First-principles data

r²SCAN run on GaCoMn (space group P-3m1), spin-restricted finished: density = 9.03 g/cm3, cohesive energy E_c = 3.35 eV per atom, total DOS at the Fermi energy = 2.163 per eV per atom
r²SCAN run on Ag2HgSiSe2S2 (space group Pmn21) finished: density = 5.76 g/cm3, energy relative to competing phases = 39 meV per atom, cohesive energy E_c = 3.09 eV per atom
HSE06+D3 run on Sb2Se (space group P-3m1) finished: density = 6.64 g/cm3, energy relative to competing phases = 26 meV per atom
r²SCAN run on Cu3AsTe4 (space group I-42m) finished: density = 6.08 g/cm3, energy relative to competing phases = 7 meV per atom, cohesive energy E_c = 3.02 eV per atom, total DOS at the Fermi energy = 0.29 per eV per atom
r2SCAN+rVV10 run on CsTe4Se2 (space group P1) finished: density = 5.07 g/cm3, energy relative to competing phases = 56 meV per atom, cohesive energy E_c = 2.65 eV per atom
r²SCAN run on PbRb2O3 (space group Cmc21) finished: density = 5.78 g/cm3, energy relative to competing phases = -43 meV per atom, cohesive energy E_c = 3.49 eV per atom [observed: PbRb2O3 (Pnma): density 5.84 g/cm³ (single crystal, X-ray density, X-ray diffraction)]
r²SCAN run on Cu3Mg2Y3 (space group P63/mcm) finished: density = 4.94 g/cm3, energy relative to competing phases = 30 meV per atom, cohesive energy E_c = 3.63 eV per atom, total DOS at the Fermi energy = 0.68 per eV per atom
r²SCAN run on orthorhombic barium disilicide finished: density = 3.63 g/cm3, energy relative to competing phases = -30 meV per atom, cohesive energy E_c = 4.25 eV per atom [observed: density 3.68 g/cm³ (orthorhombic BaSi2 type)]
r2SCAN+rVV10 run on Cs2W3O12Te (space group P63) finished: density = 6.62 g/cm3, energy relative to competing phases = -14 meV per atom, cohesive energy E_c = 5.75 eV per atom
r2SCAN+rVV10 run on TaVO5 (space group P212121) finished: density = 4.65 g/cm3, energy relative to competing phases = -16 meV per atom, cohesive energy E_c = 6.77 eV per atom
r²SCAN run on Ag2Zr4O (space group Fd-3m) finished: density = 7.82 g/cm3, energy relative to competing phases = 50 meV per atom, cohesive energy E_c = 5.35 eV per atom, total DOS at the Fermi energy = 0.57 per eV per atom
r²SCAN run on Ta2Co (space group I4/mcm) finished: density = 15.23 g/cm3, energy relative to competing phases = -39 meV per atom, cohesive energy E_c = 7.06 eV per atom, total DOS at the Fermi energy = 0.80 per eV per atom